Simulation summary

With ωB97X-D3(BJ), we obtain for the protolytic elimination of HCl from CoCl$_{2}$ + N$_{2}$H$_{4}$ to form Co(NH$_{2}$NH)Cl in the gas phase a Co-N distance (new bond in the first product) of 1.79 Å, a Co-N Mayer bond order (new bond in the first product) of 1.19, a Hirshfeld charge on the Co in the first product of 0.37 e, a H-Cl distance (new bond in the second product) of 1.28 Å and a H-Cl Mayer bond order (new bond in the second product) of 0.99.
With ωB97X-D3(BJ), we obtain for gaseous Co(NMe2)2⁻ (triplet, anion of: bis(dimethylamido)cobalt) a Co-N distance (center to ligand) of 1.874 Å and a N-Co-N angle of 180 degrees.
Calculations on gaseous Co(NH2) (name: amidocobalt) with ωB97X-D3(BJ) yield a Co-N distance of 1.812 Å.